First-principles data

[r²SCAN] FeCo₃Ni₂(112̄0) slab (No. 156), film thickness 4.9 Å: E_surf = 2.48 J/m2
[PET-MAD-S 1.6 (machine-learned potential)] MgRuGa(110) slab (No. 107), film thickness 11.2 Å: E_surf = 1.61 J/m2
[PET-OMat-S (machine-learned potential)] V₂Pd₅(001) slab (No. 15), film thickness 3.5 Å: E_surf = 1.87 J/m2
[rVV10+SOC] UTcC2 (Pnma), (001) surface, 16.4 Å film (remark: doubtful: it includes the strain energy of another functional's geometry): E_surf = 2.87 J/m2